Calculated properties

DFT-r2SCAN gives Hf2Ti2NbN5 (R3m) an electronic DOS in a window of about ±0.4 eV centered on the Fermi energy of 0.388 states/eV per atom.
DFT-PBE predicts that a neutral V-on-Ta antisite in VTaO4 (Cmmm) (24-atom cell) has an electronic DOS in a window of about ±0.4 eV centered on the Fermi energy of 0.468 states/eV per atom, a near-EF spin polarization of 99.56 %, a net spin magnetisation per cell of 8 Bohr magnetons and a highest spin moment of any atom of 1.661 Bohr magnetons.
DFT-PBE gives a neutral vacant Si site (8-fold site) in PdNiSi₂ (P2₁/m, No. 11) (supercell of 32 atoms) an electronic DOS in a window of about ±0.4 eV centered on the Fermi energy of 0.306 states/eV per atom.
revPBE gives AuIn2 (Fm-3m) (remark: doubtful) an electronic DOS in a window of about ±0.4 eV centered on the Fermi energy of 0.324 states/eV per atom.
DFT (LDA) predicts that a substitutional Ni impurity in platinum (x_Ni = 12.5%) has an electronic DOS in a window of about ±0.4 eV centered on the Fermi energy of 1.695 states/eV per atom and a highest spin moment of any atom of 0.000 Bohr magnetons.
DFT-r2SCAN predicts that a Pb dopant on an In site (site 1 of 2) in In₂Al₂AsSb₃ (R3m, No. 160) (1 of 8 replaced) has an electronic DOS in a window of about ±0.4 eV centered on the Fermi energy of 0.106 states/eV per atom.
DFT-r2SCAN predicts that a P dopant on a Ge site (next to 3 Si and 1 Sn) in SnSi₂Ge₃ (P3m1, No. 156) (x_P = 16.7%) (remark: doubtful: the average over energy may be far from the value at the Fermi level itself, and can even change the other way) has an electronic DOS in a window of about ±0.4 eV centered on the Fermi energy of 0.144 states/eV per atom.
DFT-r2SCAN gives a neutral vacant Sn site in AuMnSn (F4̄3m, No. 216) (supercell of 24 atoms) an electronic DOS in a window of about ±0.4 eV centered on the Fermi energy of 0.310 states/eV per atom and a highest spin moment of any atom of 4.353 Bohr magnetons.
rSCAN gives V₃CN₂ (P3̄m1, No. 164) an electronic DOS in a window of about ±0.4 eV centered on the Fermi energy of 0.716 states/eV per atom.
DFT-PBEsol gives a S dopant on a B site (4-fold site) in chromium tetraboride (Pnnm, No. 58) (x_S = 12.5%) an electronic DOS in a window of about ±0.4 eV centered on the Fermi energy of 0.314 states/eV per atom.
DFT-r2SCAN gives a Ga dopant on a Si site (site 4 of 4) in SnSi₄C₃Ge₂ (P3m1, No. 156) (x_Ga = 25%) an electronic DOS in a window of about ±0.4 eV centered on the Fermi energy of 0.134 states/eV per atom.
DFT-r2SCAN predicts that a neutral Pb antisite on the Rh site in RhPb₂ (I4/mcm, No. 140) (supercell of 24 atoms) has an electronic DOS in a window of about ±0.4 eV centered on the Fermi energy of 0.542 states/eV per atom.
AM05 predicts that a Hf dopant on a Zr site (14-fold site) in Zr₅AgSb₃ (P6₃/mcm, No. 193) (x_Hf = 10%) has an electronic DOS in a window of about ±0.4 eV centered on the Fermi energy of 0.653 states/eV per atom.
DFT-PBE predicts that TiLi (P4/nmm) has an electronic DOS in a window of about ±0.4 eV centered on the Fermi energy of 0.755 states/eV per atom.
DFT-PBEsol predicts that Se substituting for Sb (next to 1 Ge and 3 Sn) in SnGeSb2 (R3m) (25% Se) has an electronic DOS in a window of about ±0.4 eV centered on the Fermi energy of 0.376 states/eV per atom.
LAK predicts that Pb substituting for Ta (3-fold site) in Ta2NbN3 (P-6) (1 in 12) has an electronic DOS in a window of about ±0.4 eV centered on the Fermi energy of 0.141 states/eV per atom.
DFT-PBEsol predicts that HfTi3N4 (R-3m) (remark: doubtful: the average over energy may be far from the value at the Fermi level itself, and can even change the other way) has an electronic DOS in a window of about ±0.4 eV centered on the Fermi energy of 0.381 states/eV per atom.
DFT (LDA) predicts that tetragonal molybdenum(IV) oxide has an electronic DOS in a window of about ±0.4 eV centered on the Fermi energy of 0.764 states/eV per atom, a near-EF spin polarization of 22.52 % and a highest spin moment of any atom of 1.282 Bohr magnetons.
LAK gives a neutral vacant Cu site in MgCu₄Sn (F4̄3m, No. 216) (supercell of 24 atoms) an electronic DOS in a window of about ±0.4 eV centered on the Fermi energy of 0.274 states/eV per atom.
DFT (LDA) gives L12 trinickel silicide (remark: doubtful) an electronic DOS in a window of about ±0.4 eV centered on the Fermi energy of 0.534 states/eV per atom.
PBE+D3(BJ) gives a P dopant on a Se site in MoNbS₂Se₂ (P6̄m2, No. 187) (1 of 8 replaced) an electronic DOS in a window of about ±0.4 eV centered on the Fermi energy of 0.409 states/eV per atom.
PBE+D3(BJ) gives NbWS₄ (Pmma, No. 51) (remark: doubtful) an electronic DOS in a window of about ±0.4 eV centered on the Fermi energy of 0.431 states/eV per atom.
DFT-PBE predicts that a neutral B interstitial defect in Ag₉InSnSb (P4mm, No. 99) (supercell of 24 atoms) has an electronic DOS in a window of about ±0.4 eV centered on the Fermi energy of 0.290 states/eV per atom.
optB88-vdW predicts that Al₂In₄N₃P₃ (Cm, No. 8) has an electronic DOS in a window of about ±0.4 eV centered on the Fermi energy of 0.109 states/eV per atom.